Calculated properties

| crystal | space group | system | functional | remark | result |
|---|---|---|---|---|---|
| Pt3V (001) surface | P2_1/m | 8.9 Å thick film | r2SCAN+rVV10 | doubtful | net magnetic moment 0.10 μB per atom |
| Ga2PdPtZr2 | P-6m2 | - | GGA-PBEsol | - | density of states within about 0.4 eV of the Fermi level 0.582 states/eV per atom |
| AlZnAu2La | - | film with its surfaces parallel to the (100) planes, ~8 Å thick, outermost Al replaced by Si | GGA-PBEsol | - | work function 3.69 eV |
| Sc3SbSe2 | C2/c | - | mBEEF | doubtful: the cell isn't fully relaxed | density of states within about 0.4 eV of the Fermi level 0.564 states/eV per atom |
| AlGa2ScO6 (001) surface | C2/c | 7.7 Å thick film | r²SCAN | - | surface energy 1.56 J/m² |
| Al2Au2Y (100) surface | I4/mmm | 4.1 Å thick film | MACE-MPA-0 (machine-learned potential) | - | surface energy 1.16 J/m² |
| orthorhombic perovskite yttrium scandate | - | hafnium replacing scandium, on 1 of 8 sublattice sites | r²SCAN | - | lattice constant a 5.736 Å; lattice constant b 7.898 Å; lattice constant c 5.443 Å; mean distance from the doped site to its 6 nearest neighbours 2.086 Å; change in volume per atom 0.669 % |
| Al3MnZr3Si2 | P-62m | - | GGA-PBEsol | without LO-TO splitting | highest zone-center phonon frequency 387 cm⁻¹ |